Formula & Symmetry & Theory & Calculated band-gap energy [eV] \\
\hline
ZnHfTa2O8 & #113 & DFT-HSE06 & 4.60 \\
Be2GeO4 & #2 & DFT-HSE06 & 5.42 \\
Mg4ZnO5 & C2/c & DFT-HSE06 & 5.16 \\
Ni6Fe2O9 & R-3 & DFT-HSE06 & 3.24 \\